Q: What does GGA-PBEsol give for ReO3-type WO3 (+1% biaxial strain in the (001) plane, other dimensions held)?
A: The ΔE vs. the undeformed cell is 5.562 meV/atom and the ⟨σ_∥⟩ (tension positive) is 6.503 GPa.

Q: What does GGA-PBEsol give for PbF2 (P212121) (+2.25% shear strain between [100] and [010])?
A: The ΔE vs. the undeformed cell is 1.104 meV/atom and the τ_shear is 0.904 GPa.

Task: estimate the EAM (force field) result for Ta2WCo9 (R3m) (+1.5% uniaxial strain along [11-20], other dimensions held).
Answer: ΔE vs. the undeformed cell 2.285 meV/atom and tension-positive uniaxial stress 3.884 GPa

Q: What does rigid-ion Morse (force field) give for BaCaTi2O6 (Fm-3m) (-2.4% biaxial strain in the (001) plane)?
A: The ΔE vs. the undeformed cell is 11.85 meV/atom and the ⟨σ_∥⟩ (tension positive) is -6.769 GPa.

Q: What does revPBE+D3(BJ) give for chalcopyrite CuGaSe2 (-0.5% uniaxial strain along [110])?
A: The ΔE vs. the undeformed cell is 0.142 meV/atom and the tension-positive uniaxial stress is -0.405 GPa.

Task: estimate the GGA-PBEsol result for Sc3AlN4 (I4/mmm) (-0.5% biaxial strain in the (001) plane).
Answer: ΔE vs. the undeformed cell 0.820 meV/atom and ⟨σ_∥⟩ (tension positive) -2.287 GPa

Task: estimate the GGA-PBE result for Sn3GeSi2N8 (Pm) (+1% biaxial strain in the (001) plane).
Answer: ΔE vs. the undeformed cell 1.798 meV/atom and ⟨σ_∥⟩ (tension positive) 2.182 GPa

Task: estimate the SevenNet-l3i5 (machine-learned potential) result for InAl4P5 (R3m) (-3% uniaxial strain along [0001]).
Answer: ΔE vs. the undeformed cell 8.423 meV/atom and tension-positive uniaxial stress -4.068 GPa